DFT results

Formula	System	Functional	Remark	Result
bare α-quartz SiO2(0001), closed by siloxane bridges	band of the symmetric C-H stretch of CH3 bonded to C (4 modes per cell) at the reacting site after the step Hf(NEtMe)4 → Hf(NEtMe)3* + NEtMe*, cell area 1.4 nm²	r²SCAN+rVV10	such values missed their lab check in r2SCAN+rVV10; the product may have lower forms	ω_harm (lowest mode of the band) 3006 1/cm; harmonic vibrational frequency of the band's highest mode 3034 1/cm
adsorbate-free InP(001) in the 2×4 mixed-dimer structure	reaction Zn(C2H5)2(g) → ZnC2H5* + C2H5* (dissociative adsorption; ZnC2H5 goes to the P atom and C2H5 to the In atom) at the two atoms of one dimer (bare In and bare P), 2.77 nm² surface cell	ωB97M-V//r²SCAN+rVV10	not checked against measurements	E_ads of the unreacted molecule (negative = bound) -0.70 eV; reaction energy with the separated reactants as the zero of energy, to the product -1.40 eV